Computed values

Calculations on the N–As complex (Nᵢ–As_Si) in elemental silicon (Si) (charge +1, spin 1/2, about C1 symmetry, nucleus: Si with 4 Si at 2.36 to 2.45 Å, 5.67 Å from the atom with the most spin) with r²SCAN on HSE06 geometries (remark: this charge is never the stable one; the isotropic part lacks core polarization) yield an isotropic part of the ²⁹Si hyperfine tensor of -92.0 MHz and an A_dip(²⁹Si) (A∥ = A_iso + 2A_dip) of -7.13 MHz.

Calculations on the N–N complex (N_O–N_O) in quartz (silicon(IV) oxide) (space group P3₂21, trigonal) (charge -1, spin 1/2, about C1 symmetry, nucleus: Si with 1 N at 1.63 Å and 3 O at 1.64 to 1.65 Å, 3.56 Å from the atom with the most spin) with PBEsol on HSE06 geometries (remark: HSE06, which gave the structure, may spread the hole too far; the isotropic part lacks core polarization) yield an isotropic part of the ²⁹Si hyperfine tensor of 11.2 MHz and an A_dip(²⁹Si) (A∥ = A_iso + 2A_dip) of -2.31 MHz.

Calculations on the H–vacancy complex (Hᵢ–Va_Si) in β-carborundum (3C polytype, charge 0, spin 3/2, about C3v symmetry, nucleus: Si with 4 C at 1.85 to 1.90 Å, 1.85 Å from the atom with the most spin, mean of 3 alike) with PBEsol on HSE06 geometries (remark: a state with opposed spins is lower; not HSE06's ground state; the isotropic part lacks core polarization) yield an isotropic part of the ²⁹Si hyperfine tensor of 8.39 MHz and an A_dip(²⁹Si) (A∥ = A_iso + 2A_dip) of 0.07 MHz.

Calculations on interstitial C in β-Si3N4 (space group P63/m) (charge -1, spin 1/2, about Cs symmetry, nucleus: Si with 5 N at 1.76 to 1.94 Å, 1.9 Å from the atom with the most spin) with r²SCAN on HSE06 geometries (remark: the isotropic part lacks core polarization) yield an isotropic part of the ²⁹Si hyperfine tensor of 24.3 MHz and an A_dip(²⁹Si) (A∥ = A_iso + 2A_dip) of 0.42 MHz.

Calculations on the vacancy–B complex (Va_N–B_Si) in sinoite (disilicon dinitride oxide) (charge -1, spin 1/2, about C1 symmetry, nucleus: Si with 1 O at 1.65 Å, 2 N at 1.74 to 1.77 Å and 1 Si at 2.48 Å, 3.43 Å from the atom with the most spin) with DD-PBE0 on HSE06 geometries (remark: this charge is never the stable one; the isotropic part lacks core polarization) yield an isotropic part of the ²⁹Si hyperfine tensor of -480 MHz and an A_dip(²⁹Si) (A∥ = A_iso + 2A_dip) of -20.2 MHz.